DFT results

| Crystal | System | Functional | Remark | Shift of the top interface's electron barrier from the unmodified interface's [eV] |
|---|---|---|---|---|
| shorted metal-ferroelectric-metal structure of Pca2_1 Hf0.5Zr0.5O2(001) with Ti-terminated TiN(111) as top and bottom electrodes | 8 cation planes (ordered alloy), rock-salt TiN under strain to fit the film, abrupt single-domain interfaces, polarization taken relative to cubic fluorite, Ru for the metal of the electrode's first plane at the top interface, polarized away from the top interface | TASK on r2SCAN+rVV10 geometries | not checked against measurements; the film became distorted at an interface; the reference film became distorted at an interface | 0.50 |